Calculated properties

r2SCAN run on Bi2MnTe4 (R-3m) finished: ΔH_f = -0.34 eV/atom
r²SCAN+U run on VZnF₆ (#2) finished: ΔH_f = -2.87 eV/atom
r²SCAN+rVV10 run on Au₂Rb₃I (#164) finished: ΔH_f = -0.66 eV/atom
r2SCAN run on PtYSb (#216) finished: ΔH_f = -1.36 eV/atom